hybrid DFT (HSE06) predicts that Ag2Br6Sn (No. 148) has a calculated Eg (direct) of 2.13 eV.
r2SCANh gives AsCuS2 (No. 122) a calculated Eg (direct) of 1.15 eV, a calculated density of 4.00 g/cm^3 and an energy relative to competing phases of 287 meV per atom.
hybrid DFT (HSE06) predicts that Ag2C2O6Zn (No. 148) has a calculated Eg (direct) of 3.56 eV.
hybrid DFT (HSE06) gives Ga2InOs (No. 136) a calculated Eg (direct) of 0.85 eV.
hybrid DFT (HSE06) gives BaBi2MgZn (No. 10) a calculated Eg (direct) of 0.37 eV.
HSEsol gives CsAlI4 (I41/a) a calculated Eg (direct) of 4.20 eV, a calculated E_gap with SO coupling of 4.02 eV, a calculated density of 3.87 g/cm^3 and an energy relative to competing phases of 36 meV per atom.
hybrid DFT (HSE06) gives NaAsSeS (Cc) a calculated Eg (direct) of 1.36 eV.
r2SCANh predicts that brookite (O2Ti) has a calculated Eg (direct) of 3.61 eV, a calculated density of 4.16 g/cm^3 and an energy relative to competing phases of 6 meV per atom. In experiments on it, the band gap is 3.0 eV (brookite) and the density is 4 g/cm³ (brookite).
DFT (r2SCAN) gives K3O4V (No. 121) a calculated Eg (direct) of 4.32 eV.
DFT (r2SCAN) gives B3H8K (No. 63) a calculated Eg (direct) of 6.27 eV.
hybrid DFT (HSE06) gives Cs2F6GaTl (No. 146) a calculated Eg (direct) of 6.83 eV.
hybrid DFT (HSE06) predicts that Cl2O2Ta (No. 2) has a calculated Eg (direct) of 2.56 eV.
hybrid DFT (HSE06) predicts that Ag5Cl7 (P1) has a calculated Eg (direct) of 0.74 eV and a calculated density of 4.30 g/cm^3.
hybrid DFT (HSE06) gives SrGe2O5 (P-1) a calculated Eg (direct) of 4.39 eV, a calculated density of 5.40 g/cm^3 and an energy relative to competing phases of 26 meV per atom.
hybrid DFT (HSE06) predicts that ScICl3 (C2/m) has a calculated Eg (direct) of 1.89 eV.
hybrid DFT (HSE06) predicts that GaH4Li (No. 152) has a calculated Eg (direct) of 6.66 eV.
DFT-PBE predicts that HfO6TaV (No. 149) has a calculated Eg (direct) of 0.27 eV.
hybrid DFT (HSE06) predicts that SrSbO2I (Cmcm) has a calculated Eg (direct) of 3.87 eV, a calculated density of 5.47 g/cm^3 and an energy relative to competing phases of -42 meV per atom.
hybrid DFT (HSE06) predicts that Hg2O4Si (No. 86) has a calculated Eg (direct) of 4.52 eV, a calculated density of 5.47 g/cm^3 and an energy relative to competing phases of 34 meV per atom.
hybrid DFT (HSE06) predicts that AgNa3Se2 (No. 167) has a calculated Eg (direct) of 3.14 eV.
r2SCAN+U gives Cs3Ni2Cl7 (Cmmm) a calculated Eg (direct) of 2.97 eV.
hybrid DFT (HSE06) predicts that Hf2LuNaO6 (No. 146) has a calculated Eg (direct) of 6.38 eV.
r2SCAN+U+rVV10 predicts that F5MnRb2 (No. 123) has a calculated Eg (direct) of 2.31 eV.
r2SCAN+U predicts that Ac2MnTcO6 (Fm-3m) has a calculated Eg (direct) of 1.34 eV.